DFT results

compound; system; theory; remark; energy of the final state relative to the neutral dangling bond alone, H2 in the gas and a hole at the valence edge of Al0.25Ga0.75N [eV]
Si DB backed by three N atoms near the interface of Si3N4 with the polar faces of Al0.25Ga0.75N; 1.0 Å into the amorphous Si3N4 from interface 2, the N face, (000-1), of Al0.25Ga0.75N against Si3N4, total charge +1, reaction: Si-H + H on an anion → bare Si + H2; HISS; "one path at one site in one model; the bonds that change differ from those named; the end is hardly a minimum; not checked against measurements"; -3.17